Relaxed structures from a DFT study of these cases:
- an N vacancy with added 2 H near the interface of SiO2 on the polar faces of Al0.25Ga0.75N
- an N vacancy near the interface of SiO2 on the polar faces of Al0.25Ga0.75N

They can include metastable forms and reference structures, such as a clean host or a free molecule. Learned potentials proposed many of the starting structures, and made any amorphous part.

A periodic cell (Al20Ga59H8N74O73Si33, charge -2, net moment 1 μB), relaxed in HSE06:
267
Lattice="11.4786 0 0 -0.4415 11.4701 0 0.8757 -0.6175 24.9292" pbc="T T T"
N 2.301 8.871 0.421
N 8.488 7.22 0.509
N 4.624 11.09 0.571
N 9.397 4.194 0.66
N 6.236 4.926 0.716
N 3.293 5.748 0.7
N 0.155 6.478 0.685
N 5.424 7.963 0.674
N 1.878 0.443 0.841
N 7.218 1.94 0.842
N 1.031 3.427 0.826
N 10.759 9.596 0.821
N 7.785 10.354 0.828
N 10.373 1.168 0.905
N 4.126 2.728 0.921
Ga 8.021 5.437 1.249
Ga 10.296 7.747 1.233
Ga 4.091 9.328 1.208
Ga 6.792 0.122 1.338
Ga 3.743 0.881 1.299
Ga 11.15 4.731 1.326
Ga 1.917 7.065 1.254
Ga 7.21 8.549 1.315
Al 1.055 10.095 1.272
Al 0.594 1.689 1.441
Ga 9.008 2.429 1.383
Ga 2.783 4.007 1.415
Al 5.015 6.205 1.366
Al 9.49 10.888 1.418
Ga 5.898 3.207 1.48
N 8.022 5.488 3.221
N 1.967 7.055 3.227
N 10.268 7.758 3.193
N 7.145 8.522 3.243
N 4.099 9.266 3.19
N 1.1 10.021 3.175
N 6.766 0.133 3.272
N 3.721 0.898 3.255
N 0.626 1.689 3.294
N 8.968 2.453 3.312
N 2.801 4.042 3.336
N 11.164 4.734 3.259
N 4.996 6.26 3.257
N 9.442 10.834 3.277
N 5.894 3.254 3.38
Ga 10.778 9.54 3.846
Ga 1.948 0.37 3.866
Ga 10.318 1.168 3.898
Ga 7.201 1.926 3.939
Ga 4.11 2.697 3.94
Ga 1.025 3.484 3.938
Ga 9.387 4.255 3.91
Al 6.305 5.019 3.915
Al 3.252 5.792 3.905
Ga 0.162 6.523 3.87
Ga 8.505 7.261 3.884
Al 5.406 8.03 3.867
Al 2.381 8.799 3.875
Ga 7.654 10.315 3.889
Ga 4.562 11.06 3.902
N 1.931 0.385 5.793
N 10.305 1.164 5.814
N 9.436 4.273 5.84
N 6.302 5.024 5.797
N 3.217 5.803 5.794
N 0.184 6.502 5.823
N 8.509 7.287 5.819
N 5.387 8.075 5.766
N 2.403 8.786 5.782
N 10.762 9.551 5.773
N 7.611 10.346 5.818
N 4.585 11.055 5.841
N 7.178 1.905 5.852
N 4.094 2.696 5.862
N 0.985 3.501 5.855
Al 6.757 0.141 6.421
Ga 0.604 1.671 6.441
Ga 8.971 2.453 6.423
Al 1.924 7.04 6.432
Ga 10.293 7.782 6.447
Ga 1.048 10.069 6.437
Ga 9.418 10.829 6.402
Ga 3.696 0.881 6.489
Ga 5.87 3.237 6.485
Ga 2.771 4.011 6.472
Al 11.176 4.755 6.452
Ga 8.059 5.507 6.505
Ga 4.984 6.296 6.516
Ga 7.153 8.548 6.475
Al 4.128 9.319 6.48
N 6.793 0.183 8.261
N 8.972 2.46 8.323
N 11.17 4.74 8.327
N 1.924 7.032 8.315
N 9.417 10.821 8.311
N 3.662 0.928 8.414
N 0.622 1.636 8.358
N 5.83 3.279 8.423
N 2.795 3.981 8.397
N 8.003 5.482 8.441
N 10.257 7.796 8.372
N 7.103 8.513 8.419
N 4.162 9.319 8.385
N 1.036 10.126 8.361
N 5.022 6.293 8.493
Ga 10.282 1.152 8.919
Ga 7.63 10.333 8.916
Al 1.924 0.399 8.999
Ga 7.201 1.963 8.964
Al 4.083 2.707 8.977
Ga 1.011 3.44 9.015
Ga 9.4 4.226 9.007
Ga 0.136 6.535 8.972
Ga 2.361 8.841 8.988
Ga 10.742 9.582 9.023
Al 6.286 5.002 9.139
Ga 3.23 5.758 9.093
Ga 8.489 7.277 9.077
Al 5.377 8.063 9.155
Ga 4.638 11.156 9.154
N 10.223 1.168 10.813
N 4.04 2.75 10.807
N 7.605 10.32 10.815
N 1.848 0.411 10.857
N 7.231 1.959 10.885
N 0.948 3.363 10.944
N 9.403 4.157 10.916
N 0.142 6.543 10.892
N 2.25 8.767 10.884
N 8.486 7.258 11.005
N 10.678 9.604 10.95
N 6.294 4.972 11.094
N 3.152 5.787 11.081
N 5.302 8.048 11.119
Ga 6.587 0.129 11.273
Al 1.834 7.054 11.398
Ga 9.329 10.87 11.426
Al 0.488 1.58 11.463
Al 8.957 2.408 11.505
Ga 5.805 3.109 11.537
Ga 11.172 4.725 11.504
Ga 3.624 0.959 11.608
Ga 7.158 8.572 11.592
Ga 2.71 3.912 11.657
Ga 8.138 5.446 11.677
Ga 10.266 7.814 11.692
Ga 0.976 10.129 11.661
Ga 4.953 6.211 11.858
Al 3.805 9.019 11.918
H 3.878 10.604 12.245
O 6.746 -0.152 13.061
O 11.618 1.094 13.095
O 5.355 2.296 13.113
O 9.206 2.215 13.215
H 2.688 3.801 13.185
H 10.443 7.883 13.219
H 1.009 10.105 13.2
O 11.37 5.142 13.26
O 7.518 8.933 13.345
O 8.687 5.295 13.408
O 2.973 8.324 13.356
O 8.948 11.129 13.607
O 5.013 6.145 13.721
Si 10.207 1.144 13.864
Si 7.375 10.441 13.858
Si 10.082 5.218 14.204
Si 5.285 2.337 14.693
Si 3.134 8.844 14.895
O 4.136 10.118 14.876
O 3.765 2.674 15.14
O 6.399 3.449 15.104
O 10.215 3.973 15.24
Si 4.379 6.2 15.199
O 10.122 6.49 15.248
O 3.083 5.197 15.264
O 10.61 1.432 15.412
O 6.799 10.441 15.386
O 5.615 0.996 15.52
O 1.214 3.195 15.668
O 3.83 7.641 15.678
Si 5.268 10.885 15.745
Si 2.742 3.711 15.803
O 1.806 9.206 15.779
Si 11.129 2.883 15.962
O 7.926 5.353 16.159
Si 7.27 3.866 16.365
Si 9.037 6.524 16.42
O 5.393 5.962 16.471
O 8.584 8.09 16.615
O 10.869 9.493 16.668
O 8.342 2.752 16.823
Si 0.93 9.224 17.132
O 4.921 10.524 17.29
O 3.076 3.745 17.373
Si 9.428 9.245 17.377
O 10.807 2.904 17.57
O 8.562 10.596 17.64
O 6.274 3.912 17.66
Si 5.798 5.429 17.945
O 9.633 6.124 17.879
O 1.033 7.838 18.004
Si 9.289 2.778 18.142
O 1.412 10.432 18.139
O 7.083 6.078 18.747
Si 3.172 4.511 18.762
Si 4.954 10.985 18.83
O 4.5 5.439 18.897
O 9.836 8.773 18.877
Si 8.492 -0.078 18.977
O 4.482 0.843 19.04
O 9.091 1.413 18.967
O 1.889 5.468 18.958
Si 8.633 5.615 19.047
O 6.909 -0.051 19.14
O 8.855 4.006 19.125
Si 1.465 6.978 19.315
Si 1.216 10.968 19.665
O 3.278 3.308 19.81
O 4.472 9.728 19.763
O 2.101 1.027 19.926
Si 3.561 1.745 20.03
O 2.754 7.696 19.974
O 11.152 10.792 20.082
Si 9.95 9.727 20.178
O 8.612 10.608 20.289
O 9.1 6.31 20.424
O 11.74 6.801 20.41
Si 3.308 9.044 20.667
O 2.082 10.093 20.706
Si 10.332 7.052 21.15
O 10.152 8.647 21.339
O 4.342 1.819 21.438
O 5.804 -0.264 22.092
O 3.658 8.664 22.215
Si 5.258 1.156 22.563
O 10.208 6.486 22.696
O 6.175 8.654 23.148
O 5.354 4.213 23.213
O 1.573 7.342 23.234
O 6.443 1.966 23.315
O 8.786 4.107 23.348
O 11.509 4.271 23.269
O 2.767 4.752 23.323
O 10.212 1.939 23.365
O 7.439 6.289 23.399
O 1.56 0.902 23.478
O 4.713 6.631 23.525
Si 2.713 8.411 23.529
O 8.752 8.368 23.548
Ga 6.033 10.386 23.535
O 8.214 -0.534 23.563
O 2.035 9.9 23.628
O 10.343 10.381 23.605
O 4.138 0.685 23.714
Ga 7.024 3.739 23.702
Ga 1.192 5.6 23.668
Si 8.983 6.792 23.713
Si 10.216 3.484 23.777
Si 4.217 5.108 23.834
Si 6.177 7.258 23.833
Ga 11.295 0.621 23.864
Si 2.729 -0.025 24.018
Si 8.875 9.89 23.995
H 8.057 1.288 24.748
H 1.933 2.795 24.733
H 11.583 9.069 24.731
H 5.082 2.148 24.838

A periodic cell (Al20Ga59H8N74O73Si33, charge -3), relaxed in HSE06:
267
Lattice="11.4786 0 0 -0.4415 11.4701 0 0.8757 -0.6175 24.9292" pbc="T T T"
N 2.297 8.865 0.409
N 8.484 7.214 0.499
N 9.393 4.187 0.642
N 4.619 11.081 0.558
N 6.233 4.918 0.702
N 3.29 5.74 0.685
N 0.152 6.47 0.669
N 5.421 7.954 0.66
N 1.872 0.434 0.827
N 7.213 1.932 0.827
N 1.027 3.418 0.812
N 10.755 9.588 0.807
N 7.779 10.347 0.814
N 10.369 1.161 0.89
N 4.121 2.719 0.907
Ga 8.018 5.429 1.242
Ga 1.914 7.055 1.247
Ga 10.292 7.739 1.227
Ga 4.088 9.319 1.203
Ga 6.786 0.114 1.332
Ga 3.738 0.872 1.292
Ga 11.146 4.723 1.317
Ga 7.206 8.542 1.308
Al 1.049 10.086 1.267
Al 0.589 1.681 1.434
Ga 9.003 2.421 1.373
Ga 2.779 3.997 1.406
Al 5.011 6.196 1.358
Al 9.486 10.88 1.407
Ga 5.893 3.197 1.47
N 3.715 0.885 3.24
N 11.158 4.723 3.244
N 8.016 5.476 3.207
N 4.991 6.249 3.245
N 1.962 7.042 3.214
N 10.262 7.746 3.18
N 7.139 8.51 3.23
N 4.094 9.254 3.177
N 1.096 10.009 3.163
N 6.76 0.122 3.259
N 0.621 1.677 3.282
N 8.963 2.442 3.296
N 2.795 4.03 3.322
N 9.437 10.824 3.261
N 5.888 3.243 3.365
Ga 10.772 9.529 3.841
Ga 1.944 0.358 3.866
Ga 10.313 1.157 3.894
Ga 7.195 1.917 3.932
Ga 4.105 2.683 3.938
Ga 1.019 3.472 3.933
Ga 9.382 4.243 3.905
Al 6.298 5.006 3.911
Al 3.246 5.778 3.902
Ga 0.156 6.511 3.867
Ga 8.498 7.249 3.879
Al 5.4 8.018 3.864
Al 2.376 8.786 3.871
Ga 7.649 10.304 3.883
Ga 4.555 11.05 3.901
N 1.926 0.37 5.783
N 10.297 1.15 5.801
N 7.171 1.893 5.836
N 4.085 2.677 5.85
N 0.977 3.486 5.841
N 9.428 4.258 5.827
N 6.294 5.008 5.787
N 3.209 5.786 5.784
N 0.177 6.486 5.813
N 8.5 7.271 5.807
N 5.38 8.061 5.756
N 2.398 8.768 5.769
N 10.754 9.536 5.76
N 7.606 10.33 5.802
N 4.577 11.04 5.83
Al 6.751 0.127 6.412
Ga 0.598 1.655 6.442
Ga 8.962 2.437 6.423
Al 11.167 4.737 6.45
Al 1.919 7.023 6.432
Ga 10.284 7.768 6.443
Ga 1.043 10.053 6.434
Ga 9.41 10.816 6.403
Ga 3.689 0.866 6.509
Ga 5.857 3.218 6.492
Ga 2.765 3.989 6.476
Ga 8.05 5.49 6.504
Ga 4.977 6.279 6.516
Ga 7.145 8.534 6.472
Al 4.122 9.306 6.485
N 6.797 0.168 8.237
N 0.612 1.62 8.345
N 8.966 2.446 8.315
N 11.156 4.719 8.317
N 1.914 7.01 8.309
N 1.029 10.1 8.345
N 9.41 10.805 8.305
N 3.655 0.906 8.422
N 5.818 3.258 8.415
N 2.783 3.956 8.389
N 7.993 5.465 8.433
N 10.244 7.778 8.36
N 7.095 8.496 8.408
N 4.154 9.301 8.38
N 5.013 6.273 8.48
Ga 10.277 1.138 8.922
Ga 7.615 10.322 8.914
Al 1.916 0.377 9.031
Ga 7.191 1.94 8.96
Al 4.066 2.678 9.031
Ga 1.004 3.417 9.018
Ga 9.388 4.207 9.013
Ga 0.12 6.513 8.958
Ga 2.355 8.826 8.987
Ga 10.738 9.566 9.019
Al 6.273 4.979 9.141
Ga 3.225 5.728 9.092
Ga 8.476 7.261 9.077
Al 5.367 8.045 9.15
Ga 4.635 11.158 9.191
N 1.727 0.351 10.833
N 10.178 1.157 10.814
N 4.033 2.785 10.828
N 7.592 10.297 10.811
N 7.212 1.942 10.87
N 0.929 3.342 10.939
N 9.385 4.141 10.922
N 11.593 6.517 10.875
N 2.234 8.743 10.883
N 10.64 9.561 10.938
N 8.468 7.24 11.002
N 6.296 4.97 11.085
N 3.14 5.786 11.069
N 5.297 8.02 11.104
Ga 6.544 0.101 11.25
Al 1.808 7.028 11.349
Al 0.459 1.548 11.445
Ga 9.313 10.851 11.402
Al 8.919 2.391 11.511
Ga 5.773 3.091 11.509
Ga 11.161 4.698 11.501
Ga 7.143 8.559 11.59
Ga 0.939 10.116 11.64
Ga 2.713 3.886 11.652
Ga 8.121 5.431 11.68
Ga 10.243 7.79 11.683
Ga 4.945 6.189 11.842
Al 3.8 8.994 11.9
H 4.029 10.529 12.178
Ga 3.349 0.996 12.26
O 6.758 -0.126 13.051
O 11.594 1.112 13.097
O 9.179 2.221 13.227
O 5.497 2.375 13.152
H 2.617 3.898 13.188
H 10.425 7.85 13.209
H 0.954 10.027 13.182
O 11.359 5.14 13.255
O 7.499 8.943 13.345
O 8.678 5.312 13.42
O 3.003 8.363 13.379
O 9.388 -0.338 13.626
O 5.012 6.153 13.72
Si 7.373 10.458 13.846
Si 10.191 1.154 13.866
Si 10.078 5.233 14.201
Si 5.33 2.392 14.708
Si 3.17 8.885 14.902
O 4.14 10.181 14.907
O 3.805 2.744 15.14
O 6.415 3.51 15.167
Si 4.396 6.236 15.201
O 10.136 6.51 15.249
O 10.219 4 15.257
O 3.079 5.258 15.298
O 10.609 1.456 15.415
O 6.811 10.472 15.384
O 5.642 1.05 15.551
O 1.23 3.222 15.669
O 3.889 7.691 15.687
Si 2.757 3.754 15.797
O 1.835 9.22 15.795
Si 5.291 10.936 15.75
Si 11.143 2.903 15.955
O 7.955 5.387 16.207
Si 7.296 3.901 16.413
Si 9.068 6.559 16.432
O 5.412 5.98 16.478
O 8.613 8.126 16.625
O 10.893 9.532 16.682
O 8.361 2.775 16.858
Si 0.955 9.248 17.137
O 4.968 10.561 17.303
O 3.083 3.771 17.376
Si 9.452 9.284 17.386
O 10.835 2.925 17.573
O 6.311 3.953 17.717
O 8.586 10.634 17.66
O 9.665 6.174 17.897
Si 5.819 5.471 17.957
O 1.041 7.86 18.012
Si 9.324 2.809 18.159
O 1.44 10.451 18.151
Si 5.429 -0.459 18.84
Si 3.195 4.542 18.758
O 7.104 6.128 18.762
O 4.513 5.484 18.901
O 9.859 8.809 18.888
Si 8.522 -0.042 18.999
O 9.125 1.449 18.998
O 1.909 5.493 18.971
O 4.508 0.865 19.051
O 8.893 4.048 19.134
Si 8.655 5.656 19.052
O 6.939 -0.017 19.172
Si 1.479 7.003 19.319
Si 1.686 -0.469 19.669
O 3.319 3.34 19.811
O 4.503 9.747 19.767
O 2.118 1.066 19.912
Si 3.582 1.775 20.027
O 2.761 7.735 19.976
O 11.185 10.817 20.098
Si 9.979 9.755 20.191
O 8.645 10.64 20.308
O 9.112 6.347 20.434
O 11.756 6.818 20.416
Si 3.333 9.075 20.67
O 2.124 10.145 20.716
Si 10.352 7.075 21.158
O 10.185 8.671 21.348
O 4.345 1.832 21.445
O 5.805 -0.265 22.084
O 3.67 8.678 22.217
Si 5.258 1.152 22.561
O 10.223 6.497 22.7
O 6.179 8.646 23.134
O 5.355 4.209 23.197
O 1.585 7.332 23.213
O 10.214 1.936 23.343
O 6.443 1.96 23.314
O 8.785 4.1 23.327
O 11.507 4.266 23.251
O 2.767 4.745 23.306
O 7.442 6.284 23.386
O 8.208 -0.54 23.547
O 1.558 0.893 23.459
O 4.714 6.624 23.508
Si 2.715 8.407 23.523
O 8.75 8.365 23.532
Ga 6.028 10.376 23.528
O 2.023 9.891 23.617
O 10.337 10.38 23.592
O 4.134 0.672 23.703
Ga 7.024 3.735 23.696
Ga 1.192 5.593 23.657
Si 8.985 6.791 23.706
Si 10.215 3.479 23.762
Si 4.216 5.101 23.821
Si 6.177 7.251 23.822
Ga 11.293 0.618 23.854
Si 2.723 -0.035 24.007
Si 8.87 9.886 23.984
H 8.05 1.278 24.734
H 1.93 2.785 24.719
H 11.581 9.059 24.718
H 5.078 2.139 24.825
